Al5N2Sb2P in Cm by GGA-PBEsol -> E_form -0.44 eV atom⁻¹
Sc3Te2Se in P-3m1, #164 by RPA@r²SCAN (remark: doubtful: it includes the strain energy of another functional's geometry) -> E_form -1.39 eV atom⁻¹
CdAlSiN3 in P2_1, #4 by HSE -> E_form -0.91 eV atom⁻¹
HgWO4 in I41/a by r²SCAN -> E_form -1.65 eV atom⁻¹ [measured: HgWO4 (C2/c): formation enthalpy = -937 kJ/mol, or -1.62 eV/atom (298 K)]
Ti4NbCo3 in P4/mmm, #123 by r²SCAN+rVV10 (remark: doubtful: the cells may be in different spin or electronic states, so their differences needn't come from the stated change) -> E_form -0.30 eV atom⁻¹
CoNi2Ru in I4/mmm, #139 by RPA@PBEsol (remark: doubtful: it includes the strain energy of another functional's geometry) -> E_form 0.19 eV atom⁻¹
BaCuAlSi2 in I-4m2, #119 by LDA (remark: doubtful: it includes the strain energy of another functional's geometry) -> E_form -0.34 eV atom⁻¹
W2B3 in Imm2, #44 by AM05 (remark: doubtful: it includes the strain energy of another functional's geometry) -> E_form -0.40 eV atom⁻¹
BaNiS3 in P6_3/mmc, #194 by GGA-PBEsol -> E_form -1.00 eV atom⁻¹
Li2Tl2STe3 in C2 by r²SCAN+D3(BJ)-ATM -> E_form -0.60 eV atom⁻¹
Fe4Ir in I4/m, #87 by vdW-DF-C09 (remark: doubtful: it includes the strain energy of another functional's geometry) -> E_form 0.00 eV atom⁻¹
RhNi2Al3 in P4/mmm, #123 by PET-OMat-S (machine-learned potential) -> E_form -0.78 eV atom⁻¹